DFT results

## Zr6Al2P (P-62m)
DFT (PBEsol) results
incompressibility: 120 GPa

## Rb2VSe5 (C2)
GAM results
remark: not the ground state
maximum local spin moment: 1.217 Bohr magnetons

## Mg4Pb4S7Se (C2/m), neutral Pb vacancy (V_{Pb}) (site 2 of 2), 32-atom supercell, elemental reference states
SCAN results
remark: doubtful: it includes the strain energy of another functional's geometry
ΔEf: 2.18 eV

## Mo3Cr4 (I4/mmm)
DFT (PBEsol) results
minimum optical phonon frequency ω_min at the Γ point (imaginary modes negative): 89.75 1/cm

## (110) AlNbO4 surface (C2/c), 8.6 Å thick layer
LAK results
remark: doubtful: it includes the strain energy of another functional's geometry
surface energy per unit area: 1.56 J/m^2

## (101) ordered Hf0.8Ti0.2Zn surface (P4/mmm), 12.6 Å thick layer
DFT (PBEsol) results
surface energy per unit area: 2.20 J/m^2

## Ru2Ir2Co (Immm)
PBEsol+DMFT results
largest long-lived d-shell local moment in the paramagnetic state: 0.413 Bohr magnetons
largest instantaneous d-shell magnetic moment: 1.571 Bohr magnetons
mass enhancement factor: 1.347

## (100) Ga2Al3PAs4 surface (Imm2), 8.0 Å thick layer
DFT-LDA results
ionization energy: 5.33 eV

## Sc6IrTe2 (P31m), P at the Te position (P_{Te}), substituted fraction x = 1/12
DFT-LDA results
average DOS within approximately ±0.4 eV of the Fermi level: 1.012 states/eV per atom

## (010) Ta3V2Mo3 surface (Immm), 9.0 Å thick layer
DFT (PBEsol) results
work function φ: 4.76 eV

## (110) MoAl4 surface (I4/m), 9.3 Å thick layer
HISS results
average DOS within approximately ±0.2 eV of the Fermi level: 0.439 states/eV per atom

## Pd3In2As (Cmc21)
DFT (PBEsol) results
formation enthalpy: -0.46 eV per atom

## Sc4SiGe3O14 (P1)
HLE16 results
electron band mass: 4.32 mₑ

## (10-10) Ga3As2Sb surface (P31m), 12.3 Å thick layer
r2SCAN meta-GGA results
E_vac − E_CBM: 3.85 eV

## InAl4As3Sb2 (Cm)
DFT (PBEsol) results
volume per atom: 26.1 Å³/atom

## Y4N2Br5Cl (Cm)
SevenNet-l3i5+D3(BJ) (machine-learned potential) results
incompressibility: 26 GPa

## (110) Sr2InSn surface (Fm-3m), 5.6 Å thick layer
vdW-DF-cx results
remark: doubtful
average DOS within approximately ±0.2 eV of the Fermi level: 0.716 states/eV per atom

## Ca2PtO4 (Pbam), F at the O position (F_{O}) (next to 2 Pt), substituted fraction x = 1/16
r2SCAN0 results
calculated largest energy gap near the Fermi level: 3.331 eV
calculated E_LUMO − E_HOMO: 3.331 eV
net spin magnetic moment per cell: 1 Bohr magnetons
maximum local spin moment: 0.551 Bohr magnetons

## Zr10Ga3Bi3 (P-62m), neutral Bi vacancy (V_{Bi}), 32-atom simulation cell
r2SCAN meta-GGA results
mean outward NN displacement Δr around the defect: -0.084 angstrom
largest host-atom relaxation distance: 0.222 angstrom

## D022 niobium trialuminide, Bi replacing Al (site 1 of 2), site fraction 1/27
r2SCAN meta-GGA results
average DOS within approximately ±0.4 eV of the Fermi level: 0.230 states/eV per atom

## V3S4 (P63/m), I at the S position (I_{S}) (4-fold site), substituted fraction x = 1/16
r2SCAN meta-GGA results
average DOS within approximately ±0.4 eV of the Fermi level: 0.460 states/eV per atom

## CaBi2S4 (R-3m)
HSE06+D3 results
volume per atom: 25.5 Å³/atom

## Ge2SnSiC6 (Cm)
r2SCAN meta-GGA results
remark: doubtful: the cell and its end members may not have kept one structure
mixing enthalpy with respect to Imm2 GeSiC3 and Imm2 GeSnC3: 21.95 meV per atom

## BaCu4P2 (R-3m), (10-11) surface, 6.9 Å film
r2SCAN+SOC results
remark: doubtful: the cells may differ in a second way, such as a distortion that only some of them made, so their differences needn't come from the stated change
work function φ: 1.43 eV

## 3R-GaSe, Re at the Ga position (Re_{Ga}) (site 2 of 2), dopant: Re, 12.5%
r2SCAN+rVV10 results
remark: doubtful: the moment doesn't fit the electron count, so bands are partly filled on this k-mesh
net spin magnetic moment per cell: 1.125 Bohr magnetons
maximum local spin moment: 0.671 Bohr magnetons

## Ge4S2SeTe (R3m), neutral Se on the Te site (Se_{Te}), 32-atom supercell, elemental reference states
DFT (PBEsol) results
remark: doubtful: it relaxed to a cell whose proportions differ from the given one's by over 8%
ΔEf: -0.38 eV

## Rb2Na2Cu2SbP (Pm)
r2SCANh results
calculated energy band gap: 1.01 eV

## HfNb2Sn (P21/m)
DFT (PBEsol) results
calculated energy band gap: 0.00 eV

## (100) TaAsO5 surface (P4/n), 10.0 Å thick layer
DFT (PBEsol) results
E_vac − E_CBM: 5.39 eV

## (010) MoBiO4 surface (Pnc2), 5.4 Å thick layer
HSE06 hybrid DFT results
calculated energy band gap: 0.98 eV

## Sr2Rh4AgSb3 (P-4m2), Au at the Rh position (Au_{Rh}) (site 1 of 3), substituted fraction x = 1/16
r2SCAN meta-GGA results
substitution energy E_sub: 0.94 eV

## (001) Ti2Ge surface (I4/mmm), 21.4 Å thick layer
r2SCAN+SOC results
work function φ: 3.62 eV